Computed values

MoPt2-type VPt₂, (001)-oriented surface, 8.4 Å thick layer by r2SCAN (remark: doubtful: it includes the strain energy of another functional's geometry) => surface energy γ 2.44 J/m²
ordered NiGe₀.₅Si₀.₅ (space group P2₁/m), zinc on the silicon site, substitution level 1/8 by r2SCAN => density of states within about 0.4 eV of the Fermi energy 0.274 states/eV per atom
elemental antimony (Sb), film, in (0001) orientation,, thickness ≈ 15 Å by PBEsol => WF 4.33 eV
Y₄TiNi₃O₁₂ (yttrium titanium nickel oxide) (space group P-1) by PBE => mean Ni–neighbor distance (6 nearest neighbors) 2.012 Å